With PBE+D3(BJ), we obtain for 2H-WSSe (-1% biaxial strain in the (0001) plane) a lowest optical phonon at the zone centre (negative if imaginary) of 28.67 cm⁻¹, a mean electronic relative permittivity of 12.43 and a long-wavelength refractive index (mean over directions) of 3.525.

Calculations on beryllium (space group #194) (at 12 GPa) with GGA-PBEsol yield a lattice constant a of 2.192 Å, a lattice constant c of 3.471 Å, a density of 2.073 g/cm³, a mean distance to the nearest neighbour of 2.148 Å, a shortest distance from Be to its first shell of neighbours of 2.148 Å and a longest distance from Be to its first shell of neighbours of 2.192 Å. Measurements on Be (hex, P63/mmc) at ambient pressure find a density of 1.848 g/cm³. Measurements on Be (hexagonal, P63/mmc) at ambient pressure find a = 2.29, c = 3.58 Å.

With GGA-PBE, we obtain for Ba10InAl10Bi (space group #25) (+2.4% biaxial strain in the (001) plane) a density of states within about 0.4 eV of the Fermi level of 0.534 states/eV per atom.

With PBE+D3(BJ), we obtain for TiSnTe4 (space group #10) (-2% uniaxial strain along [010]) a lattice constant a of 6.213 Å, a lattice constant b of 3.753 Å, a lattice constant c of 7.310 Å, a density of 6.606 g/cm³, a mean distance to the nearest neighbour of 2.793 Å and a shortest distance from Ti to its first shell of neighbours of 2.756 Å.

Calculations on orthorhombic barium titanate (-3% biaxial strain in the (010) plane) with GW (G0W0@PBE) yield a calculated smallest direct gap of 4.325 eV. Measurements on unstrained BaTiO3 (P4mm) find a smallest direct gap of 3.05 eV (298 K, optical absorption).

Calculations on half-Heusler titanium nickel tin (+2.25% biaxial strain in the (001) plane, other dimensions held) with GW (G0W0@PBE) yield a calculated smallest direct gap of 1.461 eV.

With GGA-PBEsol, we obtain for MnFeNi2 (space group I-4m2) (+1.2% biaxial strain in the (001) plane) (remark: not the ground state) a lattice constant a of 3.535 Å, a lattice constant c of 7.228 Å, a density of 8.391 g/cm³, a mean distance to the nearest neighbour of 2.499 Å, a shortest distance from Fe to its first shell of neighbours of 2.499 Å and a longest distance from Fe to its first shell of neighbours of 2.528 Å.

Calculations on delta-WN (space group P-6m2) (+3.6% uniaxial strain along [1-100]) with r²SCAN yield a density of states within about 0.2 eV of the Fermi level of 0.506 states/eV per atom, a mean Fermi velocity of 7.035 10⁵ m/s and a uniaxial stress, positive in tension of 17.79 GPa.

Calculations on YAlGaN3 (space group #156) with GGA-PBE yield a hole mass (harmonic mean over directions) of 0.574 m_e.

With rigid-ion Morse (force field), we obtain for CaGe2O5 (space group #2) (+3% uniaxial strain along [010], other dimensions held) (remark: doubtful) an energy relative to the unstrained cell of 7.955 meV/atom and a uniaxial stress, positive in tension of 6.831 GPa.

Calculations on La2NiTiS6 (space group #225) with MACE-MPA-0 (machine-learned potential) yield a formation energy of -1.30 eV per atom.

Calculations on TiW4Ru5 (space group #123) (+0.8% biaxial strain in the (001) plane) with PET-MAD-S 1.6 (machine-learned potential) yield an energy relative to the unstrained cell of 2.529 meV/atom and a mean in-plane stress, positive in tension of 3.543 GPa.

Calculations on InBP2 (space group #160) (on the lattice of GaBP2) with PBE+D3 yield a calculated band gap of 0.00 eV.

Calculations on In2AlP3 (space group #156) (-1.6% uniaxial strain along [0001]) with HSE yield a calculated band gap of 2.01 eV.

Calculations on gallium antimonide (+3% uniaxial strain along [111]) with rev-vdW-DF2 yield a lowest optical phonon at the zone centre (negative if imaginary) of 194.2 cm⁻¹.

Calculations on ordered Cd0.5Mg0.5Te (space group #123) with GGA-PBEsol yield a volume of 26.4 Å³ per atom.